Computed values

PBEsol on rescaled r²SCAN geometries gives a freestanding NW (wire axis ∥ [110], D = 0.8 nm) of tantalum arsenide (TaAs) [No. 109] (14 atoms/cell, cell formula Ta7As7, 300 K, I ∥ wire axis) (remark: not checked against measurements; partly reconstructed from the ideal cut; very sensitive to the Fermi level) a ballistic conductance of 0.748 G₀, a ballistic conductance per cross-sectional area of 0.117 ×10¹⁵ S/m², a ratio to the bulk's ballistic conductance per area of 2.68 and a ratio to the bulk's conductivity (at the same constant relaxation time) of 1.97.
HSE06 on r²SCAN geometries gives an O atom (bonded to 2 In and 1 Ga; 2.71 Å from the defect) at an O vacancy holding two H (charge +2; as one H on metal and a hydroxyl; the missing O was bonded to 3 In; nearest metals In at 1.9 Å, In at 2.1 Å, In at 2.3 Å, In at 3.1 Å and Ga at 3.3 Å) in amorphous mixed oxide of indium, gallium and zinc in the atomic proportions 2:1:1 (remark: such values missed their lab check; a learned potential made the glass) a quadrupole coupling C_Q of ¹⁷O of 4.90 MHz.